DFT results

r2SCAN gives Y<sub>3</sub>ScS<sub>8</sub> (#1) an orientationally averaged electronic relative permittivity ε<sub>r</sub>,∞ of 6.646 and a directionally averaged long-wavelength refractive index of 2.578.